DFT results

crystal  symmetry  system  functional  remark  result
FePtNi  Cm  neutral platinum antisite on the iron site (Pt_{Fe}) (next to 3 Fe, 6 Ni and 3 Pt), 36-atom supercell  DFT-PBE  -  density of states N(E) averaged over approximately E_F ± 0.4 eV 0.983 states/eV per atom; spin polarisation of the electronic states near the Fermi level -48.32 %; total magnetization of the cell 44.7 μB; maximum spin magnetic moment on a single atom 2.984 μB
Rb2KVF6  Fm-3m  O substituting for F, 16.7% O  DFT-PBEsol  -  density of states N(E) averaged over approximately E_F ± 0.4 eV 0.077 states/eV per atom; spin polarisation of the electronic states near the Fermi level 99.54 %; total magnetization of the cell 1 μB; maximum spin magnetic moment on a single atom 0.973 μB
CdI2-type nickel ditelluride  -  neutral tellurium antisite on the nickel site (Te_{Ni}), 27-atom supercell  DFT-PBE  -  density of states N(E) averaged over approximately E_F ± 0.4 eV 0.544 states/eV per atom
NbV3O8  Cmmm  neutral vanadium monovacancy (v_{V}) (site 1 of 2), 24-atom supercell  DFT-PBEsol  -  density of states N(E) averaged over approximately E_F ± 0.4 eV 0.355 states/eV per atom; spin polarisation of the electronic states near the Fermi level 63.70 %; total magnetization of the cell 2.986 μB; maximum spin magnetic moment on a single atom 1.112 μB
Si2CGe  R3m  Sb substituting for Si (3-fold site), 25% Sb  DFT (LDA)  -  density of states N(E) averaged over approximately E_F ± 0.4 eV 0.250 states/eV per atom
Heusler NbRu2Al  -  neutral niobium monovacancy (V_{Nb}), 32-atom supercell  DFT-PBE  -  density of states N(E) averaged over approximately E_F ± 0.4 eV 0.446 states/eV per atom
Cu3ZnO4  Pmmm  -  PBE+U  -  density of states N(E) averaged over approximately E_F ± 0.4 eV 0.624 states/eV per atom
AlBNSb  R3m  neutral boron monovacancy (V_{B}), 28-atom supercell  DFT-PBE  -  density of states N(E) averaged over approximately E_F ± 0.4 eV 0.124 states/eV per atom
BiRuO3  R3c  palladium atom occupying a ruthenium lattice site (Pd_{Ru}), doped with 12.5% palladium  PW91  -  density of states N(E) averaged over approximately E_F ± 0.4 eV 0.608 states/eV per atom
Cd3SSe2  P-3m1  phosphorus atom occupying a sulfur lattice site (P_{S}), on 1 of 4 sublattice sites  DFT-PBEsol  doubtful: the average over energy may be far from the value at the Fermi level itself, and can even change the other way  density of states N(E) averaged over approximately E_F ± 0.4 eV 0.320 states/eV per atom
Ti2CN  I41/amd  oxygen atom occupying a nitrogen lattice site (O_{N}), on 1 of 8 sublattice sites  DFT-PBEsol  -  density of states N(E) averaged over approximately E_F ± 0.4 eV 0.306 states/eV per atom
Hf4ZrN5  R-3m  neutral N vacancy (site 2 of 3), 40-atom cell  DFT-PBEsol  -  density of states N(E) averaged over approximately E_F ± 0.4 eV 0.296 states/eV per atom